At the PBEsol level, the Ruddlesden-Popper phase Ba2TiO4 (stress-free, space group Cmcm, the ideal Ruddlesden-Popper cell's axes a ≤ b) (remark: not checked against measurements; functionals give different space groups) shows a mean interoctahedral B–X–B bond angle of 177.3 degrees and a maximum deviation from 90° of the angles between lattice vectors of 0.1 degrees. According to PBEsol, LaLuO3 (perovskite) (Pnma phase, no external stress, a ≤ b ≤ c in pseudocubic notation) (remark: not checked against measurements) has a mean interoctahedral B–X–B bond angle of 142.3 degrees and a maximum deviation from 90° of the angles between lattice vectors of 1.8 degrees.